First-principles data

crystal  space group  method  mean net atomic charge of K from Bader analysis [e]  mean net atomic charge of Pb from Bader analysis [e]  mean net atomic charge of I from Bader analysis [e]  mean net atomic charge of F from Bader analysis [e]
KPbIF₂  Cmcm  DFT-r2SCAN  0.87  1.46  -0.72  -0.80